1. triclinic Na2Cu(C5O5)2·6H2O in P-1, #2: r2SCAN+rVV10 number of electrons in occupied 2p states per O atom 4.8, VBM-referenced center of mass of the occupied O 2p partial DOS -4.35 eV
2. tetragonal manganese protactinium oxide (Mn2PaO6) in I4/mmm, #139: r2SCAN+U number of electrons in occupied 3d states per Mn atom 4.9, DOS-weighted average of E − EF over occupied Mn 3d states -4.22 eV, number of electrons in occupied 6d states per Pa atom 1.4, DOS-weighted average of E − EF over occupied Pa 6d states -3.80 eV, number of electrons in occupied 5f states per Pa atom 1.4, DOS-weighted average of E − EF over occupied Pa 5f states -2.22 eV
3. Ca4ZnGa in P4/mmm: r2SCAN number of electrons in occupied 3d states per Zn atom 10, DOS-weighted average of E − EF over occupied Zn 3d states -7.15 eV, number of electrons in occupied 4s states per Ga atom 1.7, DOS-weighted average of E − EF over occupied Ga 4s states -5.78 eV, number of electrons in occupied 4p states per Ga atom 3.1, DOS-weighted average of E − EF over occupied Ga 4p states -1.36 eV
4. ScCuGa in Pnma: r2SCAN number of electrons in occupied 4p states per Ga atom 2.9, DOS-weighted average of E − EF over occupied Ga 4p states -2.45 eV
5. trigonal cesium sodium thorium bromide (CsNaThBr6) in P-31c, #163: r2SCAN+rVV10 number of electrons in occupied 5p states per Cs atom 6.0, VBM-referenced center of mass of the occupied Cs 5p partial DOS -6.11 eV, number of electrons in occupied 6d states per Th atom 2.1, number of electrons in occupied 5f states per Th atom 0.6, VBM-referenced center of mass of the occupied Th 5f partial DOS -0.52 eV, number of electrons in occupied 4p states per Br atom 5.5
6. YZr2In in Cmcm: r2SCAN number of electrons in occupied 5p states per In atom 2.6, DOS-weighted average of E − EF over occupied In 5p states -1.40 eV
7. triclinic thallium tin vanadium fluoride (TlSnVF6) in P1, #1: r2SCAN+U number of electrons in occupied 5p states per Sn atom 0.8, VBM-referenced center of mass of the occupied Sn 5p partial DOS -4.42 eV, number of electrons in occupied 3d states per V atom 2.9, VBM-referenced center of mass of the occupied V 3d partial DOS -2.32 eV, number of electrons in occupied 2p states per F atom 5.6, VBM-referenced center of mass of the occupied F 2p partial DOS -4.76 eV
8. tetragonal intermetallic La2Ir3GaAl4 in P-4m2, #115: r2SCAN number of electrons in occupied 5d states per La atom 2.1, DOS-weighted average of E − EF over occupied La 5d states -2.74 eV, number of electrons in occupied 4f states per La atom 0.2, DOS-weighted average of E − EF over occupied La 4f states -1.90 eV, number of electrons in occupied 5d states per Ir atom 8.2, DOS-weighted average of E − EF over occupied Ir 5d states -2.72 eV
9. cubic francium thallium copper bromide (Fr2TlCuBr6) in Fm-3m, #225: r2SCAN+rVV10 number of electrons in occupied 6s states per Tl atom 1.4, DOS-weighted average of E − EF over occupied Tl 6s states -5.41 eV, number of electrons in occupied 6p states per Tl atom 1.3, number of electrons in occupied 3d states per Cu atom 9.6, DOS-weighted average of E − EF over occupied Cu 3d states -1.78 eV, number of electrons in occupied 4p states per Br atom 5.5
10. triclinic C10H9N3O4 in P-1, #2: r2SCAN+rVV10 number of electrons in occupied 2p states per C atom 2.7, VBM-referenced center of mass of the occupied C 2p partial DOS -4.74 eV, number of electrons in occupied 1s states per H atom 0.6, VBM-referenced center of mass of the occupied H 1s partial DOS -5.96 eV, number of electrons in occupied 2p states per O atom 4.5, VBM-referenced center of mass of the occupied O 2p partial DOS -3.28 eV
11. triclinic C13H11BrO2S in P-1, #2: r2SCAN+rVV10 number of electrons in occupied 2p states per C atom 2.8, VBM-referenced center of mass of the occupied C 2p partial DOS -4.87 eV, number of electrons in occupied 1s states per H atom 0.7, VBM-referenced center of mass of the occupied H 1s partial DOS -5.70 eV, number of electrons in occupied 2p states per O atom 4.5, VBM-referenced center of mass of the occupied O 2p partial DOS -3.52 eV
12. orthorhombic ordered W0.75Mo0.25 in Cmcm, #63: r2SCAN number of electrons in occupied 5d states per W atom 4.9, DOS-weighted average of E − EF over occupied W 5d states -3.17 eV, number of electrons in occupied 4d states per Mo atom 5.2, DOS-weighted average of E − EF over occupied Mo 4d states -3.11 eV